DFT results

P solute at the (10-13)[1-210] STGB in hcp Ru, 1.5 solute atoms per nm²
functional: RPBE
remark: the same calculation in r2SCAN missed its lab check
segregation energy at the most stable site, relative to the most stable site in bulk Ru (negative = bound): -1.03 eV